Simulation summary

Pb7SnSe3Te5 (space group P1, triclinic), neutral vacancy on the Pb sublattice (site 6 of 7), 32-atom supercell, referenced to the pure elements by DFT-HSE06 (remark: doubtful: it includes the strain energy of another functional's geometry) → formation enthalpy 1.7 eV
Nb3Ru intermetallic (space group P4/mmm, tetragonal), neutral vacancy on the Nb sublattice (next to 4 Nb and 4 Ru), Ru-rich limit, 32-atom supercell by DFT-r2SCAN → formation enthalpy 3.4 eV
iron aluminum germanide (Fe2AlGe) (space group P4/mmm, tetragonal), neutral Al-on-Ge antisite defect, 32-atom supercell, referenced to the pure elements by MS-B86bl (remark: doubtful: it includes the strain energy of another functional's geometry) → formation enthalpy -0.4 eV
Dion–Jacobson CsBa2Nb3O10, neutral vacancy on the O sublattice (site 4 of 4), 32-atom supercell, referenced to the pure elements by DFT-PBEsol → formation enthalpy 5.7 eV
sodium lithium iridium oxide (Na2Li2IrO4) (space group C2/m, monoclinic), neutral vacancy on the O sublattice (4-fold site), 27-atom supercell, referenced to the pure elements by DFT-PBEsol → formation enthalpy 4.2 eV
EuMoO4Cl (space group C2/m, monoclinic), neutral vacancy on the O sublattice (site 3 of 3), 28-atom supercell, referenced to the pure elements by DFT-PBEsol → formation enthalpy 1.6 eV
La4PdAg3 intermetallic (space group Pmm2, orthorhombic), neutral vacancy on the La sublattice (next to 6 Ag and 1 Pd), 32-atom supercell, referenced to the pure elements by DFT-PBEsol → formation enthalpy 2.2 eV
BeCdSe2 (space group P-4m2), neutral Be vacancy, 32-atom cell, from the pure elements by DFT-HSE06 (remark: doubtful: it includes the strain energy of another functional's geometry) → formation enthalpy 4.1 eV
Fr2AgSbCl6 (space group Fm-3m, cubic), neutral interstitial H atom, 30-atom supercell, referenced to the pure elements by DFT-HSE06 → formation enthalpy 2.5 eV
Ag2SnAsSe4 (space group P1), neutral Ag vacancy (site 1 of 2), 32-atom cell, from the pure elements by DFT-r2SCAN (remark: doubtful: the cells may differ in a second way, such as a distortion that only some of them made, so their differences needn't come from the stated change) → formation enthalpy 0.2 eV
WPtAl intermetallic (space group I-4m2, tetragonal), neutral interstitial C atom, 24-atom supercell, referenced to the pure elements by WC (remark: doubtful: it includes the strain energy of another functional's geometry) → formation enthalpy 1.2 eV
Zr3AgZn2 intermetallic (space group P4/mmm, tetragonal), neutral Ag-on-Zr antisite defect (13-fold site), 24-atom supercell, referenced to the pure elements by DFT-r2SCAN → formation enthalpy 0.6 eV
cesium yttrium fluoride (Cs3YF6) (space group P-1, triclinic), neutral vacancy on the F sublattice (site 3 of 3), 30-atom supercell, referenced to the pure elements by r2SCAN+rVV10 → formation enthalpy 6.5 eV
Zr3RhCu2Al3 intermetallic (space group P31m, trigonal), neutral interstitial B atom, 27-atom supercell, referenced to the pure elements by DFT-r2SCAN → formation enthalpy 0.7 eV
Ga3Al3NAs5 (space group Pm, monoclinic), neutral N-on-Ga antisite defect (site 1 of 3), 24-atom supercell, referenced to the pure elements by r2SCAN-L (remark: doubtful: it includes the strain energy of another functional's geometry) → formation enthalpy 3.9 eV
ScTiPd2 (space group P4/mmm), neutral Sc vacancy, 32-atom cell, from the pure elements by DFT-PBEsol → formation enthalpy 1.8 eV
Ag9Al2Sn intermetallic (space group P4/mmm, tetragonal), neutral vacancy on the Ag sublattice (site 2 of 4), 24-atom supercell, referenced to the pure elements by r2SCAN+SOC (remark: doubtful: it includes the strain energy of another functional's geometry) → formation enthalpy 0.8 eV
TiPt intermetallic (space group P4/mmm, tetragonal), neutral Ti-on-Pt antisite defect, Ti-rich limit, 32-atom supercell by DFT-PBEsol → formation enthalpy -0.2 eV
AlBNP (space group R3m, rhombohedral), neutral vacancy on the B sublattice, 64-atom supercell, referenced to the pure elements by rVV10 → formation enthalpy 3.1 eV
vanadium phosphide (V5P3) (space group P63/mcm, hexagonal), neutral vanadium interstitial, P-rich limit, 32-atom supercell by DFT-r2SCAN → formation enthalpy 3.4 eV
Sc2Ir3Sn2 intermetallic (space group R3m, rhombohedral), neutral Sn-on-Ir antisite defect (site 2 of 3), 28-atom supercell, referenced to the pure elements by SOGGA (remark: doubtful: it includes the strain energy of another functional's geometry) → formation enthalpy 2.0 eV
zirconium titanium arsenide (Zr3TiAs4) (space group P3m1, trigonal), neutral vacancy on the As sublattice (site 2 of 4), 32-atom supercell, referenced to the pure elements by DFT-HSE06 (remark: doubtful: it includes the strain energy of another functional's geometry) → formation enthalpy 4.1 eV
Sc4Ag2ZnAl intermetallic (space group R-3m, rhombohedral), neutral Al-on-Sc antisite defect (8-fold site), 32-atom supercell, referenced to the pure elements by DFT-PBEsol → formation enthalpy 0.4 eV
TaNbRu4Co2 intermetallic (space group P4/mmm, tetragonal), neutral vacancy on the Ru sublattice, 32-atom supercell, referenced to the pure elements by MACE-MPA-0 (machine-learned potential) → formation enthalpy 1.8 eV
Ca2Ni4CuGe3 (space group P-4m2), neutral Ni-on-Ge antisite (4-fold site), 30-atom cell, from the pure elements by DFT-PBEsol → formation enthalpy 1.5 eV
LuPb2SbO6 (space group C2/m, monoclinic), neutral Lu-on-Pb antisite defect, 30-atom supercell, referenced to the pure elements by r2SCAN+rVV10 (remark: doubtful: it includes the strain energy of another functional's geometry) → formation enthalpy -3.3 eV
Zr3PdCu2Al3 intermetallic (space group P31m, trigonal), neutral Zr-on-Al antisite defect, 27-atom supercell, referenced to the pure elements by SevenNet-0 (machine-learned potential) → formation enthalpy 1.5 eV
SrIr5Zn7 intermetallic (space group C2, monoclinic), neutral vacancy on the Ir sublattice (next to 4 Ir and 6 Zn), 26-atom supercell, referenced to the pure elements by vdW-DF (remark: doubtful: it includes the strain energy of another functional's geometry) → formation enthalpy 1.3 eV
Ba2GeBi5 (space group I4mm), neutral Ge-on-Bi antisite (5-fold site), 32-atom cell, from the pure elements by DFT (LDA) (remark: doubtful: it includes the strain energy of another functional's geometry) → formation enthalpy 0.7 eV
Sc3ZrSn2 intermetallic (space group P-4m2, tetragonal), neutral Sc-on-Zr antisite defect, 24-atom supercell, referenced to the pure elements by DFT-r2SCAN → formation enthalpy -0.3 eV
Ga5Al2As3Sb4 (space group Imm2), neutral As-on-Sb antisite (next to 1 Al and 3 Ga), 28-atom cell, from the pure elements by DFT-r2SCAN → formation enthalpy -0.5 eV
AgCuTl2Cl6 (space group I4/mmm), neutral Tl-on-Cl antisite (site 1 of 2), 30-atom cell, from the pure elements by BLYP (remark: doubtful: it includes the strain energy of another functional's geometry) → formation enthalpy 0.1 eV